Simulation summary

[r2SCAN] RbLaSi(CN2)4 (I-4): clamped-ion dielectric permittivity ε(∞) = 3.07, ionic dielectric constant = 7.00, RI = 1.75, optical birefringence = 0.202, reflectivity below the band gap = 0.075, clamped-ion polarisability = 24.3 Å³ per formula unit